C₄H₃N₃O (Pna2₁, #33) by HSE -> calculated least direct gap 4.43 eV, calculated band gap with spin-orbit coupling 4.42 eV